Simulation summary

formula & space group & system & theory & result \\
\hline
PbSrO$_2$ & P2$_1$/m & - & r2SCAN+rVV10 & calculated bandgap energy 2.51 eV \\
Sn$_2$InS$_4$ & C2/m & - & r2SCAN+rVV10 & net magnetization 0.00 Bohr magnetons per atom \\
Ti$_3$Sc$_5$N$_8$ & R$\bar{3}$m & - & r²SCAN & lowest principal value of ρ$_e$-ph at 300 K from r2SCAN with any correction for spin-orbit interaction 15.05 μΩ cm \\
SnCu$_2$Se$_2$S & Cmc2$_1$ & - & r²SCAN & bulk modulus K 65 GPa \\
Ga$_4$ZnAs$_4$S (11$\bar{2}$0) surface & R3m & - & r2SCAN+rVV10 & E$_{surf}$ 0.80 J m⁻² \\
BaCdC$_2$O$_6$ & R$\bar{3}$ & - & r2SCANh & high-frequency dielectric constant ε$_∞$ 2.75; lowest Γ-point optical vibrational wavenumber -67 1/cm; highest phonon frequency at Γ with the non-analytical term correction 1568 1/cm \\
CuGd$_3$O$_6$ & Amm2 & - & r2SCAN+U & volume 14.4 Å³/atom \\
GaLaSe$_2$ & R$\bar{3}$m & temperature: 300, bands: hse06, carriers: electrons, doping: 19 & AMSET without the carriers' screening of phonons (r2SCAN's bands fitted to HSE06's, with spin-orbit coupling) & electron mobility at 300 K (AMSET) 16 cm²/(V s); AMSET electron mobility along the second-best axis at 300 K 19 cm²/(V s); fraction of electron scattering due to polar phonons in the pure crystal at 300 K 99 %; polar optical phonon scattering rate of electrons in the pure crystal at 300 K 175.8 per ps; electron drift mobility μ computed using AMSET at a carrier density of 10¹⁹ cm⁻³ and 300 K 15 cm²/(V s); electrical conductivity σ calculated with AMSET for 10¹⁹ cm⁻³ electron doping at 300 K 24 S/cm \\